Task: estimate the r²SCAN result for In7Au2Rh2Li (space group P-1, No. 2).
Answer: energy of formation -0.3 eV per atom

Q: What does r²SCAN+rVV10 give for MgCa2Te3 (space group P6_3/mcm, No. 193)?
A: The energy of formation is -1.6 eV per atom.

Q: What does r²SCAN give for Al3LiNa6Ge2O12 (space group Pc, No. 7)?
A: The energy of formation is -2.4 eV per atom.

Q: What does r²SCAN give for Ba8Sr7EuO32 (space group P1, No. 1)?
A: The energy of formation is -2.1 eV per atom.

Task: estimate the r²SCAN result for Os2MnTi (space group Fm-3m, No. 225).
Answer: energy of formation -0.3 eV per atom

Task: estimate the r²SCAN+rVV10 result for Al2Ir4Ta3Sb3 (space group Fmm2, No. 42).
Answer: energy of formation -0.6 eV per atom

Task: estimate the r²SCAN result for Au2CoFe6 (space group I4/mmm, No. 139).
Answer: energy of formation 0.0 eV per atom

Task: estimate the r²SCAN result for vanadium antimonate (space group I4_1/amd, No. 141).
Answer: energy of formation -2.0 eV per atom

Task: estimate the HSE06 result for gadolinium vanadate (space group I4_1/amd, No. 141).
Answer: energy of formation -3.1 eV per atom

Task: estimate the PBEsol result for KNiV3O9 (space group P-6c2).
Answer: energy of formation -2.1 eV per atom

Q: What does r²SCAN+rVV10 give for Sn3Al2Cd3As8 (space group I-43m, No. 217)?
A: The energy of formation is -0.2 eV per atom.

Task: estimate the r²SCAN result for Zn3Pt2Rb (space group Cmcm, No. 63).
Answer: energy of formation -0.5 eV per atom